## zinc-blende CdS (space group F-43m), Gd substituting for Cd, 1 in 16
r2SCAN results
substitution energy E_sub: -1.9 eV

## BaSiF6 (barium silicofluoride) (space group Fm-3m, #225), (110) slab, 15.1 Å film
PBEsol results
specific surface energy: 0.5 J/m^2

## Y2SiSe (space group R-3m)
r2SCAN+D3(BJ) results
formation energy per atom: -1.6 eV/atom

## CaZnOS (calcium zinc oxysulfide) (space group P63mc, #186), (11-20) slab, 7.5 Å film
LDA results
E_vac − E_CBM: 2.7 eV